First-principles data

We ran r2SCAN meta-GGA on a freestanding 0.86 nm thick membrane with (0001) surface orientation, made of Os in P63/mmc (4 atomic layers) and found that its relaxed interlayer spacing (layers 1 and 2 from the top) is 2.085 Å, its relaxed interlayer spacing (layers 2 and 3 from the top) is 2.173 Å and its relaxed interlayer spacing (layers 3 and 4 from the top) is 2.085 Å.
We ran r2SCAN meta-GGA on a freestanding 0.71 nm thick membrane with (110) surface orientation, made of Al in Fm-3m (5 atomic layers) and found that its relaxed interlayer spacing (layers 1 and 2 from the top) is 1.319 Å, its relaxed interlayer spacing (layers 2 and 3 from the top) is 1.398 Å and its relaxed interlayer spacing (layers 3 and 4 from the top) is 1.398 Å.
We ran r2SCAN meta-GGA on a freestanding 0.42 nm thick membrane with (100) surface orientation, made of TiN (titanium nitride) in Fm-3m (2 atomic layers) and found that its relaxed interlayer spacing (layers 1 and 2 from the top) is 2.062 Å.
We ran r2SCAN meta-GGA on a freestanding 1.35 nm thick membrane with (100) surface orientation, made of Ir in Fm-3m (7 atomic layers) and found that its relaxed interlayer spacing (layers 1 and 2 from the top) is 1.822 Å, its relaxed interlayer spacing (layers 2 and 3 from the top) is 1.941 Å and its relaxed interlayer spacing (layers 3 and 4 from the top) is 1.928 Å.
We ran r2SCAN meta-GGA on a freestanding 1.24 nm thick membrane with (100) surface orientation, made of CoSi2 (cobalt silicide) in Fm-3m (9 atomic layers, both faces Si-terminated, with 7.1 Cl atoms/nm² adsorbed in an ordered layer on the top face) and found that its relaxed interlayer spacing (layers 1 and 2 from the top) is 1.245 Å, its relaxed interlayer spacing (layers 2 and 3 from the top) is 1.388 Å and its relaxed interlayer spacing (layers 3 and 4 from the top) is 1.316 Å.
We ran r2SCAN meta-GGA on a free-standing 2.98 nm thick (001) film of TiSi2 in Fddd (with a the shortest axis and c the longest, 14 atomic layers) and found that its relaxed interlayer spacing (layers 1 and 2 from the top) is 2.120 Å, its relaxed interlayer spacing (layers 2 and 3 from the top) is 2.142 Å and its relaxed interlayer spacing (layers 3 and 4 from the top) is 2.124 Å.